Simulation summary

1. ScGaAl2N4 [Pmm2]: PET-OMAD-S (machine-learned potential) ΔHf -1.27 eV/atom
2. trigonal C1 Ga1 Hf1 W1 [P3̄m1]: optB88-vdW (remark: doubtful: it includes the strain energy of another functional's geometry) ΔHf -0.42 eV/atom